Calculated properties

[r²SCAN] CaZrRh₂In₁₀ (space group Pmmm, no. 47): DOS within ~0.4 eV of EF = 0.373 states/eV per atom
[GGA-PBEsol] CoZnSiO4 (space group Imma), -2% biaxial strain in the (100) plane: maximum distance from Co to its first-shell neighbors = 1.964 Å, strain along the (100) plane normal = 1.595 %
[SCAN] Ba₂BiTaO₆ (space group P4/mmm, no. 123): DOS within ~0.2 eV of EF = 0.101 states/eV per atom
[GGA-PBEsol] LaBiRu2O6 (space group P4/mmm): crystal density = 8.846 g/cc, average nearest-neighbor distance = 2.119 Å, a = 3.918 Å, lattice constant c = 7.898 Å, average nearest-neighbor distance at the 6-coordinate Ru site = 1.967 Å
[DFT-LDA] LiPb (space group Fd3̄m, no. 227): DOS within ~0.2 eV of EF = 0.425 states/eV per atom, average vF = 6.181 10⁵ m/s
[GW (G0W0@PBE)] cubic lithium iodide, 2 GPa: calculated bandgap energy = 5.96 eV [experimental value: LiI (NaCl structure, Fm-3m) at ambient pressure: band gap = 6.1 eV]
[PET-OMat-S (machine-learned potential)] Au2InSn (space group P4/mmm) (remark: doubtful: it relaxed to a cell whose proportions differ from the given one's by over 8%): cell volume per atom = 22.2 Å3/atom
[vdW-DF] Ba2HfTiO6 (space group P4/mmm), at 8 GPa: calculated bandgap energy = 2.35 eV [experimental value: BaHf0.5Ti0.5O3 (alloy, amorphous): optical gap = 4.6 eV (film, spectroscopic ellipsometry)]
[r²SCAN] Pt₄SeS₇, ultrathin sheet: calculated bandgap energy = 1.91 eV
[DFT-LDA] BiSe (space group P21/c): DOS within ~0.2 eV of EF = 0.332 states/eV per atom, G_Hill = 13.21 GPa, modulus of elasticity (Hill average) = 35.34 GPa, energy difference ΔE with respect to the P3̄m1 phase = 141.7 meV per atom, Poisson's ratio νH in the Hill approximation = 0.337, polycrystalline P-wave velocity = 2.558 km s⁻¹
[GGA-PBEsol] AlNbO4 (space group P-4m2), at 5 GPa: cell volume per atom = 9.5 Å3/atom
[GGA-PBE] α-germanium: crystal density = 5.032 g/cc, average nearest-neighbor distance = 2.497 Å, a = 5.766 Å, average nearest-neighbor distance at the 4-coordinate Ge site = 2.497 Å [experimental value: density = 5.323 g/cm³ (at STP), a = 5.65 Å (single crystal, 300 K)]
[GGA-PBE] InAlSb₂ (space group R3m, no. 160), at the lattice parameters of GaAlSb₂: incompressibility = 65 GPa
[GGA-PBEsol] Ba₂ZrGeO₆ (space group Amm2, no. 38): direction-averaged hole mass mh (harmonic mean) = 1.451 m0, G_Hill = 80.00 GPa, modulus of elasticity (Hill average) = 197.8 GPa, Poisson's ratio νH in the Hill approximation = 0.236, polycrystalline P-wave velocity = 5.943 km s⁻¹
[r²SCAN] TiNb₄CN₄ (space group C2/m, no. 12), under uniaxial strain of +3% in the [100] direction: cell volume per atom = 10.7 Å3/atom
[MACE-MPA-0 (machine-learned potential)] Y2CoGa8 (space group P4/mmm), +2.4% biaxial strain in the (110) plane: cell volume per atom = 18.9 Å3/atom